Mn7Sn in Fm-3m / PET-OMat-S (machine-learned potential) / shear modulus (Hill average) 57.61 GPa / Young's modulus (Hill average) 159.1 GPa / elastic constant C11 245.3 GPa / elastic constant C12 211.3 GPa / elastic constant C44 122.0 GPa / Poisson's ratio (Hill average) 0.381
indium bismuth arsenide In$_2$BiAs in P$\bar{4}$m2, same cell size and shape as In$_2$BiSb / SevenNet-0+D3(BJ) (machine-learned potential) / shear modulus (Hill average) 11.04 GPa / Young's modulus (Hill average) 28.79 GPa / elastic constant C11 37.57 GPa / elastic constant C12 14.47 GPa / elastic constant C13 19.31 GPa / elastic constant C33 39.55 GPa
Pb3 Se1 Te2 in P$\bar{3}$m1 / GGA-PBEsol / shear modulus (Hill average) 28.06 GPa / Young's modulus (Hill average) 70.39 GPa / Poisson's ratio (Hill average) 0.254 / longitudinal speed of sound in a polycrystal 3.192 km/s / transverse speed of sound in a polycrystal 1.832 km/s
GaVSe4 in P1 / PET-OMat-S (machine-learned potential) / shear modulus (Hill average) 21.37 GPa / Young's modulus (Hill average) 55.61 GPa / highest zone-centre vibration of the computed cell 289.2 cm⁻¹ / energy relative to the Pnc2 order -0.895 meV/atom / Poisson's ratio (Hill average) 0.301 / longitudinal speed of sound in a polycrystal 3.661 km/s
calcium metatantalate in P4/mmm, same cell size and shape as SrTa$_2$O$_6$ / MACE-MPA-0 (machine-learned potential) / shear modulus (Hill average) 85.85 GPa / Young's modulus (Hill average) 221.7 GPa / elastic constant C11 355.2 GPa / elastic constant C12 63.33 GPa / elastic constant C13 97.84 GPa / elastic constant C33 364.1 GPa
MgY5Mn3Ni3 in Imm2 / MACE-MPA-0 (machine-learned potential) / shear modulus (Hill average) 27.23 GPa / Young's modulus (Hill average) 70.32 GPa / Poisson's ratio (Hill average) 0.291 / longitudinal speed of sound in a polycrystal 4.095 km/s / transverse speed of sound in a polycrystal 2.223 km/s / elastic Debye temperature 270.6 K
cadmium tin arsenide CdSn$_2$As$_2$ in R$\bar{3}$m / PET-MAD-S 1.6 (machine-learned potential) / shear modulus (Hill average) 15.19 GPa / Young's modulus (Hill average) 41.33 GPa / elastic constant C11 88.35 GPa / elastic constant C12 35.30 GPa / elastic constant C13 33.62 GPa / elastic constant C33 67.11 GPa
intermetallic TaTiIr$_6$ in P$\bar{6}$m2 / MACE-MPA-0 (machine-learned potential) / shear modulus (Hill average) 155.4 GPa / Young's modulus (Hill average) 405.5 GPa / elastic constant C11 611.9 GPa / elastic constant C12 250.9 GPa / elastic constant C13 209.3 GPa / elastic constant C33 555.6 GPa
In2AlP2As in Cm, on the lattice of In2GaP2As / GGA-PBEsol / shear modulus (Hill average) 34.18 GPa / Young's modulus (Hill average) 88.09 GPa / Poisson's ratio (Hill average) 0.289 / longitudinal speed of sound in a polycrystal 5.072 km/s / transverse speed of sound in a polycrystal 2.765 km/s
cesium gallium bromide CsGaBr$_6$ in P1 / r²SCAN / shear modulus (Hill average) 2.34 GPa / Young's modulus (Hill average) 6.12 GPa / Poisson's ratio (Hill average) 0.307 / longitudinal speed of sound in a polycrystal 1.543 km/s / transverse speed of sound in a polycrystal 0.815 km/s
potassium gold cadmium sulfide KAuCdS$_2$ in P2/c / PET-MAD-S 1.6 (machine-learned potential) / shear modulus (Hill average) 9.89 GPa / Young's modulus (Hill average) 26.14 GPa / Poisson's ratio (Hill average) 0.321 / longitudinal speed of sound in a polycrystal 2.677 km/s / transverse speed of sound in a polycrystal 1.375 km/s / elastic Debye temperature 154.4 K
yttrium indium nitride YIn$_3$N$_4$ in Pm$\bar{3}$m, same cell size and shape as ScIn$_3$N$_4$ / GGA-PBEsol / shear modulus (Hill average) 125.9 GPa / Young's modulus (Hill average) 319.0 GPa / elastic constant C11 402.0 GPa / elastic constant C12 141.4 GPa / elastic constant C44 123.0 GPa / Poisson's ratio (Hill average) 0.267